According to r2SCAN+rVV10, the removal of one surface atom as ZrF4(g) on rearranged form of fluorinated monoclinic ZrO2(-111), with F, after adsorbing 4.5 HF per nm² (1.33 nm² cell) (remark: not checked against measurements; a rebuilt layer, which a real surface needn't reach; an upper bound) has an E_removal (easiest site found, any ligands from the surface) of 2.79 eV.